Compound & Symmetry & Theory & Alloy formation enthalpy from the F-43m parent compounds HgTe and HgSe [meV per atom] \\
\hline
Hg$_2$SeTe & P-4m2, No. 115 & PBE+D3(BJ) & 9.681 \\